crystal; space group; case; method; result
orthorhombic Ga5Al2As7; Imm2; Si substituting for Ga (site 3 of 3), substituted fraction x = 1/10; DFT-LDA; "calculated largest energy gap near the Fermi level 0.525 eV; calculated energy separation between the highest filled and lowest empty states 0.000 eV"
Cu3NbS2Te2; Cmm2; P substituting for S, 1 in 8; GGA-PBEsol; "calculated largest energy gap near the Fermi level 0.882 eV; calculated energy separation between the highest filled and lowest empty states 0.000 eV"
monoclinic Hg2Be3Se3Te2; Cm; -; r²SCAN; average distance from Be to its 4 nearest neighbors 2.369 Å
orthorhombic Ca2Pt2Ge; Fdd2; neutral Ge on the Pt site, supercell size: 30 atoms, reference: pure elements; GGA-PBEsol; E_f 1.26 eV